[r2SCAN meta-GGA] PbCoPa [F4̄3m, No. 216]: density = 12.51 g/cm³, energy above competing phases = 30 meV/atom, cohesive energy = 4.81 eV/atom
[r²SCAN+rVV10] Sn₃PbGe₂Te₆ [P3m1, No. 156]: density = 6.67 g/cm³, energy above competing phases = 27 meV/atom, cohesive energy = 3.27 eV/atom
[r2SCAN meta-GGA] Mg2Si2C2O3 [P-3m1]: density = 3.35 g/cm³, energy above competing phases = 82 meV/atom, cohesive energy = 5.93 eV/atom
[r2SCAN meta-GGA] TaAs [P6̄m2, No. 187]: density = 12.23 g/cm³, energy above competing phases = -54 meV/atom, states at Fermi level = 0.14 per eV per atom
[r²SCAN+rVV10] Cs₄Te₃SeS₂ [P1, No. 1]: density = 4.53 g/cm³
[r²SCAN+rVV10] Mg₃Li₂Rb₂H₂F₈ [I4/mmm, No. 139]: density = 3.45 g/cm³, cohesive energy = 4.19 eV/atom
[r2SCAN meta-GGA] elpasolite Cs2NaScF6 [Fm-3m]: density = 4.35 g/cm³, cohesive energy = 4.75 eV/atom
[r2SCAN meta-GGA] Al2O3 [Pnnm]: density = 3.31 g/cm³, energy above competing phases = 74 meV/atom, cohesive energy = 6.38 eV/atom [experiment: Al2O3 (phase not stated): density 4 g/cm³ (300 K), cohesive energy 3076 kJ/mol, or 6.3761 eV per atom (298 K, standard enthalpy of atomisation)]
[revTPSS] ScPb₂SbO₆ [R3, No. 146]: density = 6.68 g/cm³
[r2SCAN meta-GGA] NbZr₃N₄ [Pm3̄m, No. 221]: density = 7.49 g/cm³, energy above competing phases = 80 meV/atom, cohesive energy = 7.05 eV/atom, states at Fermi level = 0.39 per eV per atom
[r2SCAN meta-GGA] Th₃SrSi₈ [P6/mmm, No. 191]: density = 6.69 g/cm³, energy above competing phases = 30 meV/atom, cohesive energy = 5.29 eV/atom, states at Fermi level = 0.49 per eV per atom
[r2SCAN meta-GGA] Ti₈Hg₆PbSrO₂₄ [R3̄, No. 148]: density = 8.06 g/cm³
[r2SCAN meta-GGA] RbTlAl2O4 [Pmn21]: density = 5.44 g/cm³, energy above competing phases = 8 meV/atom, cohesive energy = 5.22 eV/atom
[r2SCAN meta-GGA] CuNi₈ [I4/mmm, No. 139]: density = 9.28 g/cm³, energy above competing phases = 30 meV/atom, cohesive energy = 4.54 eV/atom, states at Fermi level = 1.31 per eV per atom
[r2SCAN meta-GGA] Al₇ZnSc₃Ge [I4/mmm, No. 139]: density = 3.74 g/cm³, energy above competing phases = 41 meV/atom, cohesive energy = 3.99 eV/atom, states at Fermi level = 0.29 per eV per atom
[r²SCAN+rVV10] WNb₂TiBa₂O₁₂ [P1, No. 1]: density = 6.03 g/cm³, energy above competing phases = 25 meV/atom, cohesive energy = 6.71 eV/atom